formula	case	theory	remark	shortest bond from adsorbate Ni to surface Al [Å]	shortest bond from adsorbate N to surface Al [Å]	shortest bond from adsorbate Cl to surface Al [Å]	Ni-N bond length within the adsorbate [Å]	longest C-N bond length within the adsorbate [Å]	C-C bond length within the adsorbate [Å]
Ni(tmeda)Cl2 adsorbed on Al-terminated NiAl(100)	tmeda: tetramethylethylenediamine	rev-vdW-DF2	some starts fell apart, so it may be short-lived	2.36	2.25	2.25	2.16	1.50	1.52